We ran PBEsol on orthorhombic TaWRe2P4 (Fmm2) and found that its lowest optical phonon at the zone centre (negative if imaginary) is 86.84 cm⁻¹.
When KRbMg2As2 (P4mm) is calculated with LDA, the calculated band gap is 1.2 eV.
We ran optB86b-vdW on tetragonal HfGeSe4 (I41/a) (+2.4% uniaxial strain parallel to [100]) and found that its density of states within about 0.4 eV of the Fermi level is 0.311 states/eV per atom.
When cubic MgPtPdSi (F-43m) is calculated with SCAN+rVV10, the energy of formation is -0.7 eV/atom.
We ran PET-OMAD-S (machine-learned potential) on tetragonal K2MgZnAs2 (P-4m2) and found that its lowest optical phonon at the zone centre (negative if imaginary) is 92.87 cm⁻¹, its mean lattice thermal conductivity at 300 K is 2.127 W/(m K), its lattice thermal conductivity across the c axis at 300 K is 2.709 W/(m K), its lattice thermal conductivity along the c axis at 300 K is 0.964 W/(m K) and its mean lattice thermal conductivity at 300 K with a single isotope of each element is 2.147 W/(m K).
We ran rVV10 on tetragonal InGa2AlSb4 (I-42m) and found that its volume is 32 Å³/atom.
When hexagonal Rb2AuCuTe2 (P-6m2) is calculated with PBEsol, the elastic constant C44 is 12.29 GPa, the Poisson's ratio (Hill average) is 0.287, the longitudinal speed of sound in a polycrystal is 2.964 km/s, the transverse speed of sound in a polycrystal is 1.619 km/s and the elastic Debye temperature is 169.7 K.
When monoclinic Nb2AlC (Cm) is calculated with PET-MAD-S 1.6 (machine-learned potential), the highest zone-centre vibration of the computed cell is 623.9 cm⁻¹.
We ran PBEsol on GaAl2As2Sb (Cm) and found that its volume is 25 Å³/atom.
Experiment gives BAs (zincblende, F-43m) at ambient pressure a band gap of 1.82 eV. When zinc blende BAs (at 6 GPa) is calculated with DSH, the calculated band gap is 1.9 eV.
We ran PET-OMAD-S (machine-learned potential) on rhombohedral Cd4Zn4S5Se3 (R3m) (remark: without LO-TO splitting) and found that its top optical phonon is 324 cm-1.
We ran PBEsol+D3 on trigonal La2SSeH2 (P-3m1) and found that its volume is 18 Å³/atom.